At the r²SCAN level, tetragonal LaAu$_2$Al$_2$ (No. 139) shows an orbital-resolved DOS at E$_F$ for La 5d (eV⁻¹ per La atom) of 0.81, an orbital-resolved DOS at E$_F$ for La 4f (eV⁻¹ per La atom) of 0.090, an orbital-resolved DOS at E$_F$ for Au 5d (eV⁻¹ per Au atom) of 0.094 and an orbital-resolved DOS at E$_F$ for Al 3p (eV⁻¹ per Al atom) of 0.42. According to r²SCAN, rhombohedral La$_6$CoIr$_2$Pt (No. 146) has an orbital-resolved DOS at E$_F$ for La 5d (eV⁻¹ per La atom) of 0.65, an orbital-resolved DOS at E$_F$ for La 4f (eV⁻¹ per La atom) of 0.073, an orbital-resolved DOS at E$_F$ for Co 3d (eV⁻¹ per Co atom) of 0.38, an orbital-resolved DOS at E$_F$ for Ir 5d (eV⁻¹ per Ir atom) of 0.15 and an orbital-resolved DOS at E$_F$ for Pt 5d (eV⁻¹ per Pt atom) of 0.10. According to r²SCAN, tetragonal Hf$_2$CrPt$_9$ (No. 123) has an orbital-resolved DOS at E$_F$ for Hf 5d (eV⁻¹ per Hf atom) of 0.16, an orbital-resolved DOS at E$_F$ for Cr 3d (eV⁻¹ per Cr atom) of 1.53 and an orbital-resolved DOS at E$_F$ for Pt 5d (eV⁻¹ per Pt atom) of 0.62. According to r²SCAN, monoclinic Ca$_2$In$_3$Si$_2$ (No. 12) has an orbital-resolved DOS at E$_F$ for Ca 3d (eV⁻¹ per Ca atom) of 0.31, an orbital-resolved DOS at E$_F$ for In 5s (eV⁻¹ per In atom) of 0.10, an orbital-resolved DOS at E$_F$ for In 5p (eV⁻¹ per In atom) of 0.24 and an orbital-resolved DOS at E$_F$ for Si 3p (eV⁻¹ per Si atom) of 0.25. According to r²SCAN, monoclinic HfZr$_2$Ni$_3$PdAs$_4$ (No. 6) has an orbital-resolved DOS at E$_F$ for Hf 5d (eV⁻¹ per Hf atom) of 0.23, an orbital-resolved DOS at E$_F$ for Zr 4d (eV⁻¹ per Zr atom) of 0.24, an orbital-resolved DOS at E$_F$ for Ni 3d (eV⁻¹ per Ni atom) of 0.17, an orbital-resolved DOS at E$_F$ for Pd 4d (eV⁻¹ per Pd atom) of 0.062, an orbital-resolved DOS at E$_F$ for As 4s (eV⁻¹ per As atom) of 0.005 and an orbital-resolved DOS at E$_F$ for As 4p (eV⁻¹ per As atom) of 0.064. At the r²SCAN level, Nb3VC2P2 (P3m1) shows an orbital-resolved DOS at E$_F$ for Nb 4d (eV⁻¹ per Nb atom) of 0.48, an orbital-resolved DOS at E$_F$ for V 3d (eV⁻¹ per V atom) of 0.94, an orbital-resolved DOS at E$_F$ for C 2p (eV⁻¹ per C atom) of 0.083 and an orbital-resolved DOS at E$_F$ for P 3p (eV⁻¹ per P atom) of 0.11. At the r²SCAN level, monoclinic Zn (No. 12) shows an orbital-resolved DOS at E$_F$ for Zn 3d (eV⁻¹ per Zn atom) of 0.005. According to r²SCAN, orthorhombic Ag$_2$OF (No. 74) has an orbital-resolved DOS at E$_F$ for Ag 4d (eV⁻¹ per Ag atom) of 0.065, an orbital-resolved DOS at E$_F$ for O 2p (eV⁻¹ per O atom) of 0.10 and an orbital-resolved DOS at E$_F$ for F 2p (eV⁻¹ per F atom) of 0.018. According to r²SCAN, tetragonal Th$_2$Ru$_6$C$_5$ (No. 127) has an orbital-resolved DOS at E$_F$ for Th 6d (eV⁻¹ per Th atom) of 0.24, an orbital-resolved DOS at E$_F$ for Th 5f (eV⁻¹ per Th atom) of 0.15, an orbital-resolved DOS at E$_F$ for Ru 4d (eV⁻¹ per Ru atom) of 0.71 and an orbital-resolved DOS at E$_F$ for C 2p (eV⁻¹ per C atom) of 0.19. According to r²SCAN+rVV10, rhombohedral BaYSe$_2$ (No. 166) has an orbital-resolved DOS at E$_F$ for Ba 5d (eV⁻¹ per Ba atom) of 0.55, an orbital-resolved DOS at E$_F$ for Y 4d (eV⁻¹ per Y atom) of 0.80 and an orbital-resolved DOS at E$_F$ for Se 4p (eV⁻¹ per Se atom) of 0.057. According to r²SCAN, tetragonal Ta$_2$VW$_5$ (No. 139) has an orbital-resolved DOS at E$_F$ for Ta 5d (eV⁻¹ per Ta atom) of 0.28, an orbital-resolved DOS at E$_F$ for V 3d (eV⁻¹ per V atom) of 0.59 and an orbital-resolved DOS at E$_F$ for W 5d (eV⁻¹ per W atom) of 0.36. At the r²SCAN level, monoclinic EuAgScS$_3$ (No. 12) shows an orbital-resolved DOS at E$_F$ for Ag 4d (eV⁻¹ per Ag atom) of 0.004, an orbital-resolved DOS at E$_F$ for Eu 5d (eV⁻¹ per Eu atom) of 0.022, an orbital-resolved DOS at E$_F$ for Eu 4f (eV⁻¹ per Eu atom) of 1.42, an orbital-resolved DOS at E$_F$ for Sc 3d (eV⁻¹ per Sc atom) of 0.033 and an orbital-resolved DOS at E$_F$ for S 3p (eV⁻¹ per S atom) of 0.011. According to r²SCAN+rVV10, Ce4As3 (I-43d) has an orbital-resolved DOS at E$_F$ for Ce 5d (eV⁻¹ per Ce atom) of 0.57, an orbital-resolved DOS at E$_F$ for Ce 4f (eV⁻¹ per Ce atom) of 0.22, an orbital-resolved DOS at E$_F$ for As 4s (eV⁻¹ per As atom) of 0.006 and an orbital-resolved DOS at E$_F$ for As 4p (eV⁻¹ per As atom) of 0.048. At the r²SCAN level, orthorhombic ordered Ta$_{0.5}$Nb$_{1.5}$Ni (No. 42) shows an orbital-resolved DOS at E$_F$ for Ta 5d (eV⁻¹ per Ta atom) of 1.03, an orbital-resolved DOS at E$_F$ for Nb 4d (eV⁻¹ per Nb atom) of 1.16 and an orbital-resolved DOS at E$_F$ for Ni 3d (eV⁻¹ per Ni atom) of 0.55. According to r²SCAN, monoclinic Ti$_3$BiTe (No. 11) has an orbital-resolved DOS at E$_F$ for Ti 3d (eV⁻¹ per Ti atom) of 0.83, an orbital-resolved DOS at E$_F$ for Bi 6s (eV⁻¹ per Bi atom) of 0.008, an orbital-resolved DOS at E$_F$ for Bi 6p (eV⁻¹ per Bi atom) of 0.12, an orbital-resolved DOS at E$_F$ for Te 5s (eV⁻¹ per Te atom) of 0.009 and an orbital-resolved DOS at E$_F$ for Te 5p (eV⁻¹ per Te atom) of 0.088. According to r²SCAN, orthorhombic HfNiB$_4$ (No. 55) has an orbital-resolved DOS at E$_F$ for Hf 5d (eV⁻¹ per Hf atom) of 0.32, an orbital-resolved DOS at E$_F$ for Ni 3d (eV⁻¹ per Ni atom) of 0.73 and an orbital-resolved DOS at E$_F$ for B 2p (eV⁻¹ per B atom) of 0.16.